Calculated properties

Crystal	Space group	Case	Functional	Remark	Result	lab value
(110)-oriented orthorhombic LiGe₂N₃ surface	Cmc2₁, No. 36	-	the study of adsorption in HSE06+D4 (starting from r2SCAN's structures)	-	E_ads of NH₃ (HSE06+D4) -1.66 eV	-
tetragonal CeNBr	P4/nmm, No. 129	F interstitial	the study of a defect (r2SCAN, against HSE06's band edges)	-	E_form (mid-gap Fermi level, growth conditions favoring the defect) 2.46 eV; interstitial E_f at EF = Eg/2 (elemental chemical potential) -2.49 eV	-
(102)-oriented tetragonal InGaBi₂ surface	I4̄2d, No. 122	-	r2SCAN	on (102), O next to Ga, H to Bi	H₂O dissociation barrier relative to the adsorbed molecule at the r2SCAN level 1.33 eV; r2SCAN H₂O(g) dissociative chemisorption barrier 0.77 eV; EFS(H₂O dissociation, adjacent fragments, r²SCAN) 0.11 eV; TS energy for H₂O bond scission calculated with the r2SCAN meta-GGA 0.765 eV	-
orthorhombic Mg₂CdSeS₂	Cmc2₁, No. 36	Ag interstitial	the study of a defect (r2SCAN+rVV10, against HSE06's band edges, with one trapped carrier's self-interaction removed)	-	E_form (mid-gap Fermi level, growth conditions favoring the defect) 1.09 eV; interstitial E_f at EF = Eg/2 (elemental chemical potential) 1.09 eV	-
cubic TaC	-	-	PBEsol	-	incompressibility 346 GPa	bulk modulus = 330 GPa (298 K, isothermal)
hexagonal Ba₃Te₂O₉	P6₃/mmc, No. 194	-	a fit to the RPA's screening (on r2SCAN's bands)	-	inverse screening length 1.41 Å⁻¹	-
(111̄)-oriented monoclinic Ba₂GeSb₂ surface	P2₁/c, No. 14	-	r2SCAN+rVV10	-	E_surf 0.56 J m⁻²	-
β-SbBr₃	-	-	r2SCAN	-	electronic dielectric permittivity εel (r2SCAN meta-GGA) 4.33	-
CsSbF6	R-3	-	r2SCAN	-	ρ_calc 4.23 g/cc; decomposition energy ΔEd (compound minus competing phases) -99 meV per atom; cohesive energy per atom 3.86 eV atom⁻¹	-
ZrMo2O8	C2/c	-	HSE06	-	computed min. direct gap 4.45 eV	-
(112)-oriented orthorhombic Y₂Ge₅ surface	Pmmn, No. 59	-	r2SCAN	-	r2SCAN E_ads(H₂, molecular) -0.23 eV	-
rhombohedral AlVO₃	R3̄, No. 148	-	r2SCAN+U	-	surface oxygen vacancy formation energy 5.52 eV	-
(100)-oriented alpha-SnS surface	-	-	r2SCAN+rVV10	-	E_surf 0.27 J m⁻²	-
orthorhombic SrInP	Pnma, No. 62	-	r2SCAN+rVV10	-	ρ_calc 4.72 g/cc; decomposition energy ΔEd (compound minus competing phases) 164 meV per atom; cohesive energy per atom 3.48 eV atom⁻¹	-
Hg3OCl4	P213	-	r2SCAN+rVV10	-	incompressibility 28 GPa	-
cubic In₂₆CN₂₇	F4̄3m, No. 216	-	r2SCANh	-	E_form 0.01 eV atom⁻¹	-
Ca2Pd3	Immm	(100) surface	RPBE	-	OH adsorption energy using the revised PBE functional of Hammer, Hansen and Nørskov -1.32 eV	-
InAsTe3	P21/m	-	r2SCAN	-	energy cost of the most favourable interchange of two atoms of different species -0.10 eV	-
monoclinic WGa₁₅Si₈Te₈	C2, No. 5	-	r2SCAN+rVV10	-	ρ_calc 5.04 g/cc; decomposition energy ΔEd (compound minus competing phases) 178 meV per atom; cohesive energy per atom 3.58 eV atom⁻¹	-
hexagonal Ba₃CoIr₂O₉	P6₃/mmc, No. 194	-	r2SCAN	-	E_form -1.91 eV atom⁻¹	-
Ga2TeS5	P1	-	r2SCAN+rVV10	-	incompressibility 24 GPa	-
(110)-oriented tetragonal Na₃Sn surface	I4/mmm, No. 139	-	r2SCAN	-	E_surf 0.35 J m⁻²	-
rhombohedral Ba₂MnB₆O₁₂	R3̄, No. 148	neutral O-site vacancy, in the oxygen-rich limit	r2SCAN	-	E_form 5.88 eV	-
trigonal BaSr₂O₃	P3̄m1, No. 164	-	r2SCAN	-	ρ_calc 5.40 g/cc; decomposition energy ΔEd (compound minus competing phases) 20 meV per atom; cohesive energy per atom 5.24 eV atom⁻¹	-
triclinic Ba₁₅MgTe₈O₄₀	P1, No. 1	-	r2SCANh	-	mean atomic volume 15.5 Å³ per atom	-
TlHgAs3S6	P21/c	-	HSE06	-	computed Eg 2.26 eV	-
monoclinic PdSnAs	P2₁/c, No. 14	-	r2SCAN+rVV10	-	mean atomic volume 20.2 Å³ per atom	-
hexagonal NaNi₂In₉	P6/mmm, No. 191	-	r2SCAN+rVV10	-	computed Eg 0.00 eV	-
orthorhombic Sr₃Ir	Cmcm, No. 63	-	r2SCAN+rVV10	-	incompressibility 24 GPa	-
CuGa5Se8	C2	-	r2SCAN	-	mean atomic volume 23.8 Å³ per atom	-
(110)-oriented cubic Ni₂₀Ga₃B₆ surface	Fm3̄m, No. 225	without spin polarization	RPBE	-	E_surf 1.93 J m⁻²	-
(001)-oriented monoclinic Hf₄ZrC₄ surface	C2/m, No. 12	-	r2SCAN	-	electron work function 3.38 eV	-